Q: What does PET-OMAD-S (machine-learned potential) give for Ge2Sb2Te5 (space group Cm, monoclinic) (biaxial ε_∥ = +1.2%, (100) plane)?
A: The mean atomic volume is 30.4 Å³ per atom.

Q: What does PET-OMat-S (machine-learned potential) give for ScTaC2 (space group P63/mmc) (+1% biaxial strain in the (11-20) plane)?
A: The mean atomic volume is 12.0 Å³ per atom.

Task: estimate the PW91 result for intermetallic SrAl4 (space group I4/mmm, tetragonal).
Answer: mean atomic volume 22.5 Å³ per atom

Q: What does PET-OMat-S (machine-learned potential) give for indium gallium aluminum nitride (InGaAlN3) (space group P3m1, trigonal) (biaxial ε_∥ = +2.25%, (0001) plane)?
A: The mean atomic volume is 13.2 Å³ per atom.